{"formula": "PtNiGe2", "sg": "P2_1/m", "case": "+1.5% biaxial strain in the (001) plane, other dimensions held", "xc": "PBEsol", "DOS near EF (about ±0.2 eV) [states/eV per atom]": 0.353, "elastic strain energy [meV/atom]": 7.002, "avg. in-plane stress (+ = tension) [GPa]": 5.167}
{"formula": "IrO2", "case": "2D sheet", "xc": "PBEsol", "DOS near EF (about ±0.2 eV) [states/eV per atom]": 0.822}